First-principles data

We ran DFT (r2SCAN) on the (3 1 0) AlPrO3 surface (space group I4/mcm, no. 140) and found that its surface formation energy is 1.66 J/m2.
We ran r2SCAN+rVV10 on the (0001) WN18 surface (space group P-3, no. 147) (remark: perhaps lowered by a distortion) and found that its surface formation energy is 0.11 J/m2.
We ran DFT (r2SCAN) on the (0 1 1) RuLa15O16Se4S8 surface (space group Pmm2, no. 25) and found that its surface formation energy is 0.82 J/m2.
We ran r2SCAN+rVV10 on the (150) surface of Al8As6S3 (space group Cmc21) and found that its surface formation energy is 0.81 J/m2.
We ran DFT (r2SCAN) on the (112) surface of KHf2N3 (space group I4/mmm) and found that its surface formation energy is 1.70 J/m2.
When the (10-10) Pd3Y7 surface (space group P63mc, no. 186) is calculated with DFT (r2SCAN), the surface formation energy is 1.03 J/m2.
When the (0 2 1) Bi4Sr9Ba3I4Br8 surface (space group C2, no. 5) is calculated with DFT (r2SCAN), the surface formation energy is 0.24 J/m2.
When the (0 0 1) Cu3S2 surface (space group P-421m, no. 113) is calculated with DFT (r2SCAN), the surface formation energy is 0.53 J/m2.
When the (100) surface of Na3ScF6 (space group P21/c) is calculated with r2SCAN+rVV10, the surface formation energy is 0.62 J/m2.
When the (3 2 1) A15 SnZr3 surface is calculated with DFT (r2SCAN), the surface formation energy is 1.63 J/m2.
When the (102) surface of NaSr4GaAs2Te3 (space group P21/c) is calculated with DFT (r2SCAN), the surface formation energy is 0.36 J/m2.
When the (1 1 8) AgI surface (space group I4/mmm, no. 139) is calculated with r2SCAN+rVV10 (remark: perhaps lowered by a distortion), the surface formation energy is 0.23 J/m2.
When the (10-14) AlNdSrGeO6 surface (space group R3, no. 146) is calculated with DFT (r2SCAN), the surface formation energy is 1.52 J/m2.
We ran r2SCAN+U+rVV10 on the (0 1 0) TcMoCsO7 surface (space group Cmc21, no. 36) and found that its surface formation energy is 0.22 J/m2.
We ran DFT (r2SCAN) on the (100) surface of Cu3TaTe4 (space group P-43m) (remark: may be polar) and found that its surface formation energy is 0.53 J/m2.
When the (100) surface of Sr2CrWO6 (space group I4/m) is calculated with DFT (r2SCAN), the surface formation energy is 1.17 J/m2.
We ran r2SCAN+rVV10 on the (1 1 0) ReLiO2F4 surface (space group P-421m, no. 113) and found that its surface formation energy is 0.24 J/m2.
We ran DFT (r2SCAN) on the (10-11) Pd6Ba2Si surface (space group R-3m, no. 166) and found that its surface formation energy is 0.82 J/m2.
When the (1 1 1) ThNdCN surface (space group P4/nmm, no. 129) is calculated with DFT (r2SCAN), the surface formation energy is 1.04 J/m2.
We ran DFT (r2SCAN) on the (0 1 0) CoMnSi2 surface (space group P21, no. 4) and found that its surface formation energy is 1.92 J/m2.
When the (1 1 1) Pr23TlAs8O48 surface (space group P1, no. 1) is calculated with DFT (r2SCAN) (remark: perhaps lowered by a distortion), the surface formation energy is 0.78 J/m2.
When the (3 1 1) Ru2Sc2Tm3 surface (space group C2/c, no. 15) is calculated with DFT (r2SCAN), the surface formation energy is 1.29 J/m2.
When the (01-11) GaSiCN surface (space group P3m1, no. 156) is calculated with DFT (r2SCAN) (remark: may be polar), the surface formation energy is 3.02 J/m2.
When the (111) surface of Ti3Ru6AlSi2 (space group Fddd) is calculated with DFT (r2SCAN), the surface formation energy is 2.97 J/m2.